First-principles data

Crystal  Symmetry  System  Functional  Remark  Result
NbSe2H  R3m  -  rev-vdW-DF2  without LO-TO splitting  maximum zone-center phonon frequency (no LO-TO splitting) 1249 cm^-1
monoclinic In2GaAs2Sb  #8  -  HISS  -  calculated band gap 0.45 eV
trigonal Hf2N2S  #164  at 6 GPa  r2SCAN  -  lattice parameter a 3.537 Å; c 6.317 Å; density 10.12 g/cm³; mean nearest-neighbour (NN) spacing 2.225 Å; d_min(S–first shell) 2.764 Å; longest S bond length in the first coordination shell 3.080 Å
TaRuCoZn  F-43m  -  SevenNet-l3i5 (machine-learned potential)  without LO-TO splitting  maximum zone-center phonon frequency (no LO-TO splitting) 188 cm^-1
rhombohedral ZnMn4S2Te3  #160  -  PBEsol+DMFT  -  largest persistent d-electron local moment in the paramagnet 4.832 Bohr magnetons; largest instantaneous d-electron local moment 4.850 Bohr magnetons
BaRuNiO6  P312  -  PBEsol  doubtful: the gap is so narrow that the bands may be crossed or inverted  calculated band gap 0.10 eV
monoclinic Ga4AlPN3Sb  #8  -  r2SCAN  -  density 5.390 g/cm³; mean nearest-neighbour (NN) spacing 2.065 Å; lattice parameter a 18.38 Å; lattice parameter b 3.463 Å; c 5.031 Å; conventional-cell β 105.6 deg
hexagonal PbZnSSe  #186  at 1 GPa  LDA  -  mean atomic volume 23.6 Å³/atom
triclinic ordered PdSi0.5Ge0.5S4  #2  -  LDA  -  mixing energy relative to PdSiS4 and PdGeS4 in the C2/m structure 1.743 meV per atom
K2ThBr6  P-31m  +2% uniaxial strain along [11-20]  rev-vdW-DF2  -  energy relative to the unstrained structure 0.551 meV per atom; uniaxial stress (tension positive) 0.261 GPa
orthorhombic CaPdGa2Si  #44  -  r2SCAN  -  electron-phonon coupling constant λ 0.346; conduction-electron mean free path at 300 K 10.50 nm
trigonal NaInS2  #164  -  PET-MAD-S 1.6 (machine-learned potential)  -  c44 16.83 GPa; Poisson's ratio ν_H in the Hill approximation 0.288; longitudinal wave speed c_L in a polycrystal 4.609 km s⁻¹; isotropic aggregate V_S 2.514 km s⁻¹; Debye temperature derived from elastic moduli 301.7 K
tetragonal ordered HfRhAs0.5P0.5  #115  -  PBEsol  -  c13 144.6 GPa; c33 231.2 GPa; c44 74.56 GPa; Poisson's ratio ν_H in the Hill approximation 0.345; longitudinal wave speed c_L in a polycrystal 4.910 km s⁻¹; isotropic aggregate V_S 2.390 km s⁻¹
tetragonal RbF2  #139  on the lattice of CsF2  HSE06  -  calculated band gap 0.00 eV
Cu3Au-type MnNi3  -  +2% uniaxial strain along [110], other dimensions held  PET-OMat-S (machine-learned potential)  -  lowest zone-centre optic mode frequency (negative when imaginary) 198.5 cm^-1
AgIn2AsS2  I-4m2  at 4 GPa  GW (G₀W₀@HSE06)  -  calculated min. direct gap 1.046 eV